Simulation summary

| formula | symmetry | case | functional | quadrupole coupling constant CQ(²⁷Al) [MHz] | Voronoi spin population of the atom [electrons] |
|---|---|---|---|---|---|
| wurtzite AlN | P63mc | Be on Al's site next to S on N's site, charge +1, spin 1/2, about Cs symmetry, nucleus: Al with 4 N at 1.89 to 1.90 Å, 1.9 Å from the atom with the most spin | r²SCAN on HSE06 geometries | 3.15 | -0.005 |
| α-Al2O3 | R-3c | C–C complex (C_O–C_O), charge 0, spin 1, about C1 symmetry, nucleus: Al with 5 O at 1.86 to 2.06 Å, 3.28 Å from the atom with the most spin | PBEsol on HSE06 geometries | -4.75 | 0.057 |